Simulation summary

Calculations on SrCa2InO (space group P4/mmm) with r2SCAN+rVV10 yield a Fermi-level DOS projected onto Sr 4d orbitals (per eV per Sr atom) of 0.66, a Fermi-level DOS projected onto Ca 3d orbitals (per eV per Ca atom) of 0.28, a Fermi-level DOS projected onto In 5s orbitals (per eV per In atom) of 0.014, a Fermi-level DOS projected onto In 5p orbitals (per eV per In atom) of 1.15 and a Fermi-level DOS projected onto O 2p orbitals (per eV per O atom) of 0.010.
With r2SCAN+U+rVV10, we obtain for Cs2CaCrBr6 (space group C2/m) an energy above the ground-state hull of 16 meV atom⁻¹ and a density of 4.08 g/cm^3.
With r2SCAN+rVV10, we obtain for orthorhombic cesium nickel plutonium sulfide (CsNiPuS3) (space group Cmcm) a valence band edge splitting ΔE_v between spin channels of 0.49 eV and an absolute difference between majority- and minority-spin CBM energies of 1.27 eV.
Calculations on trigonal K2 Lu1 O8 Rb1 V2 (space group P-3m1) with DFT (r2SCAN) yield a hydrostatic pressure coefficient of the energy gap of 6.3 meV/GPa, a calculated volumetric deformation potential of the energy gap of -0.33 eV, a calculated dE_g^dir/d ln V of 0.18 eV and a bulk modulus of 52.1 GPa.
Calculations on monoclinic C1 N2 O1 Ti4 (space group P2/m) with DFT (r2SCAN) yield a hyperbolic spectral bandwidth Δ(ħω) of 0.00 eV and an interband ε_2 averaged over 800–2500 nm of 29.
With r2SCAN+U, we obtain for monoclinic rubidium potassium cerium fluoride (Rb2KCeF6) (space group P21/c) a site-projected magnetic moment of Ce of 0.93 μ_B.
Calculations on TaCoNi2 (space group P4/mmm) with DFT (r2SCAN) yield a bulk modulus of 252 GPa.
Calculations on tetragonal Cl2 Cu1 O2 Pb2 (space group I4/mmm) with r2SCAN+rVV10 yield a magnetization M of 0.00 μ_B/atom.